compound	case	theory	remark	algebraically smaller principal strain of the electrode made commensurate with the film (compression negative) [%]	maximum principal strain of the electrode matched to the film (tensile positive) [%]
a shorted capacitor of polar (Pca21) Hf0.5Zr0.5O2 (001) between V-ended VN(111) electrodes	8 cation planes thick, ordered alloy, rock-salt VN strained to fit the film, abrupt single-domain model, polarization counted from cubic fluorite	r2SCAN+rVV10	not checked against measurements	4.3	4.5
shorted FeCAP made of (001)-oriented Pca21 ZrO2 and (0001)-oriented, nitrogen-terminated MoN electrodes	8 cation monolayers, single-domain state, abrupt contacts to NiAs-type MoN strained onto the film, P defined relative to centrosymmetric cubic fluorite	r2SCAN+rVV10	not checked against measurements	-7.6	2.4
a shorted capacitor of tetragonal (P4mm) PbTiO3 (001) between SrO-ended SrIrO3(001) electrodes	17 cation planes thick, ending in TiO2, cubic perovskite SrIrO3 strained to fit the film, abrupt single-domain model	r2SCAN+rVV10	not checked against measurements	-2.1	-2.1
polar Pca2_1 Hf0.5Zr0.5O2(001) slab between the (110) faces of two molybdenum electrodes shorted together	thickness 8 cation layers, ordered alloy, in-plane biaxial strain +2%, bcc-Mo strained to the film's lattice, single domain, abrupt interfaces, cubic fluorite as the polarization reference	r2SCAN+rVV10	not checked against measurements	2.7	4.6
shorted MIM capacitor with a wurtzite AlN(0001) dielectric and Mo(110) electrodes	10 cation layers thick, bcc Mo strained to match the film, abrupt interfaces, single domain	r2SCAN+rVV10	not checked against measurements	-1.3	0.8
a shorted capacitor of tetragonal (P4mm) KNbO3 (001) between Ru-ended RuAl(001) electrodes	17 cation planes thick, ending in KO, CsCl-type RuAl strained to fit the film, abrupt single-domain model	r2SCAN+rVV10	not checked against measurements	-5.8	-5.8
a shorted capacitor of tetragonal (P4mm) KNbO3 (001) between SrO-ended SrVO3(001) electrodes	17 cation planes thick, ending in NbO2, cubic perovskite SrVO3 strained to fit the film, abrupt single-domain model	r2SCAN+rVV10	not checked against measurements	3.9	3.9
a shorted capacitor of monoclinic (P21/c) ZrO2 (001) between Ti-ended TiN(111) electrodes	8 cation planes thick, clamped to the polar phase's lattice, twofold axis a along the polar phase's long axis, rock-salt TiN strained to fit the film, abrupt single-domain model	r2SCAN+rVV10	not checked against measurements	1.7	1.9